Computed values

When a (100)-oriented Sn2RhNiLa surface (P4/nmm, #129) (8.8 Å thick film) is calculated with HSE06 hybrid DFT, the theoretical energy band gap is 0.00 eV.

We ran HSE06 hybrid DFT on a neutral O vacancy (next to 1 Ta) in Sr2TaO4 (I4/mmm) (35-atom cell) and found that its DOS within ~0.4 eV of EF is 0.211 states/eV per atom.

When a (010)-oriented Zn5Pd surface (Cmmm, #65) (11.5 Å thick film) is calculated with HSE06 hybrid DFT, the E_vac − EF is 4.30 eV.

When Pt4AlMg7 (C2, #5) (intermediate pair) is calculated with HSE06 hybrid DFT, the DOS within ~0.4 eV of EF is 0.292 states/eV per atom.

We ran DFT-LDA on Cu3Ba2O5 (Cmmm, #65) (remark: doubtful: it includes the strain energy of another functional's geometry) and found that its formation energy is -1.73 eV atom⁻¹.

We ran DFT (PBEsol) on a (001)-oriented Nb surface (Cccm, #66) (7.2 Å thick film) and found that its DOS within ~0.2 eV of EF is 1.359 states/eV per atom.

When a (010)-oriented Pd5Pt2Fe2 surface (C2/m, #12) (5.7 Å thick film) is calculated with DFT (PBEsol), the magnetization M is 0.95 Bohr magnetons per atom.

We ran r2SCAN+SOC on BiSr3S4 (I4/mmm, #139) (remark: doubtful: it includes the strain energy of another functional's geometry) and found that its formation energy is -1.88 eV atom⁻¹.

We ran DFT (PBEsol) on a (11-20)-oriented Al3Ag4 surface (R-3m, #166) (4.3 Å thick film) and found that its surface energy is 1.16 J/m².

When Sn5Se5S (C2/m, #12) is calculated with PET-OMAD-S (machine-learned potential), the cell volume per atom is 26.0 Å3/atom.

We ran DFT (PBEsol) on a (100)-oriented TiZrN surface (Pmn21, #31) (7.9 Å thick film) and found that its DOS within ~0.2 eV of EF is 0.904 states/eV per atom.

When a neutral Nb-on-Ta antisite defect in NbTaTi2C4 (Pmmm, #47) (32-atom host supercell, chemical potentials taken from the elemental phases) is calculated with DFT (PBEsol), the energy of formation is 0.24 eV.

When a neutral missing S atom (2-fold site) in Bi2MnGeS6 (R3, #146) (30-atom simulation cell) is calculated with AM05 (remark: not the ground state; doubtful: the cells may differ in a second way, such as a distortion that only some of them made, so their differences needn't come from the stated change), the net spin magnetisation per cell is 13 μB and the largest atomic spin magnetic moment is 4.105 μB.

We ran DFT-LDA on RhTaP (P31m, #157) (remark: doubtful: the average over energy may be far from the value at the Fermi level itself, and can even change the other way) and found that its DOS within ~0.4 eV of EF is 0.532 states/eV per atom.

When a (10-10)-oriented Zr6GeSb2 surface (P-62m, #189) (13.0 Å thick film) is calculated with r2SCAN+SOC, the DOS within ~0.2 eV of EF is 0.800 states/eV per atom.

When Nb substituting for Sc in ScNi2P2 (P-3m1) (1 in 6) is calculated with HSE06 hybrid DFT, the energy of substitution is 0.95 eV.

When BiAlCdTe (R3m, #160) is calculated with HSE06 hybrid DFT, the theoretical largest spacing between adjacent energy levels near the Fermi level is 0.573 eV and the theoretical energy gap between occupied and unoccupied states is 0.573 eV.

When a neutral missing Mg atom in RhMg2 (I4/mmm, #139) (27-atom supercell, Mg-rich conditions) is calculated with r2SCAN meta-GGA (remark: doubtful), the energy of formation is 2.35 eV.

When a neutral Co vacancy (next to 9 Co and 3 Pd) in Co3PtPd (R3m) (35-atom cell) is calculated with r2SCAN meta-GGA, the DOS within ~0.4 eV of EF is 0.890 states/eV per atom, the degree of spin polarisation around EF is -66.03 %, the net spin magnetisation per cell is 43.23 μB and the largest atomic spin magnetic moment is 2.142 μB.

When a Br dopant on an I site (site 1 of 3) in Rb4CsI5 (Immm, #71) (sublattice concentration 1/15) is calculated with HSE06 hybrid DFT, the a-axis lattice constant is 9.173 angstrom, the length of lattice vector b is 26.50 angstrom, the c-axis length is 5.295 angstrom, the average bond length at the dopant site (6 nearest neighbors) is 3.646 angstrom and the relative change in volume per atom is -1.306 %.

We ran PET-OMAD-S (machine-learned potential) on Nb8Ir (I4/mmm) and found that its compression modulus is 171 GPa.

We ran DFT (PBEsol) on Cu2Sr3Ba (C2/m, #12) and found that its DOS within ~0.4 eV of EF is 0.879 states/eV per atom.

When a neutral Th vacancy in ThCoSb (F-43m) (48-atom cell) is calculated with PBEsol+SOC (remark: doubtful: the moment doesn't fit the electron count, so bands are partly filled on this k-mesh), the net spin magnetisation per cell is 3.787 μB, the largest atomic spin magnetic moment is 0.939 μB and the max. abs. orbital moment on a single atom is 0.091 μB.

We ran HSE06 hybrid DFT on a neutral missing Zr atom in WZr2Si2 (P4/mbm, #127) (30-atom simulation cell) and found that its DOS within ~0.4 eV of EF is 0.340 states/eV per atom.

We ran HSE12s on Nb3TiC2Ge2 (P3m1) and found that its DOS within ~0.2 eV of EF is 0.406 states/eV per atom.

When the (101) surface of Nb2MoGa2 (P4/mbm) (10.9 Å film) is calculated with r2SCAN meta-GGA, the surface energy is 2.46 J/m².

We ran DFT (PBEsol) on BaLi2SiSTe2Se (Cm, #8) and found that its calculated density is 4.318 g/cc, its mean distance to the closest neighbouring atom is 2.507 angstrom, its a-axis lattice constant is 8.324 angstrom, its length of lattice vector b is 10.51 angstrom, its c-axis length is 6.344 angstrom and its angle β between the conventional lattice vectors a and c is 130.9 deg.

We ran r2SCAN+D3(BJ)-ATM on a (110)-oriented RhSrKH6 surface (F-43m, #216) (10.8 Å thick film) and found that its surface energy is 0.54 J/m².

We ran DFT (PBEsol) on a neutral F vacancy in YCuF6 (R-3) (32-atom cell, from the pure elements) and found that its energy of formation is 1.89 eV.

When a Mo dopant on a Zr site (8-fold site) in Pt3Zr5 (P63/mcm, #193) (sublattice concentration 1/20) is calculated with r2SCAN+rVV10+SOC, the DOS within ~0.4 eV of EF is 0.837 states/eV per atom.

When SnY4SbS2 (P2/m, #10) is calculated with DFT (PBEsol), the DOS within ~0.4 eV of EF is 0.405 states/eV per atom, the arithmetic mean of the Voigt and Reuss shear moduli is 39.01 GPa, the Hill-averaged Young's modulus is 99.78 GPa, the Γ-point frequency of the computational cell's topmost phonon branch is 256.4 cm⁻¹, the VRH Poisson's ratio is 0.279 and the speed of sound (longitudinal, polycrystalline) is 4.761 km s⁻¹.

When a (110)-oriented InZnAuSc surface (F-43m, #216) (9.4 Å thick film) is calculated with optB88-vdW (remark: doubtful: it includes the strain energy of another functional's geometry), the surface energy is 0.97 J/m².